Calculated properties

1. LaCoS3 (Pnma, no. 62): r²SCAN with spin–orbit coupling magnitude of the valence-band spin splitting 0.00 meV, valence-band spin-splitting coefficient α 0.00 eV Å, spin splitting of the conduction band 0.00 meV, k-linear conduction-band spin-splitting coefficient 0.00 eV Å
2. RhAsO4 (Cmmm, no. 65): r²SCAN rhodium 4d density of states at the Fermi energy per eV per rhodium atom 0.24, arsenic 4s density of states at the Fermi energy per eV per arsenic atom 0.019, arsenic 4p density of states at the Fermi energy per eV per arsenic atom 0.002, oxygen 2p density of states at the Fermi energy per eV per oxygen atom 0.045
3. MgIr2Ge2 (P4/nmm, no. 129): HSE calculated band gap 0.0 eV
4. GdCl2F (C2/c, no. 15): r²SCAN calculated band gap 3.9 eV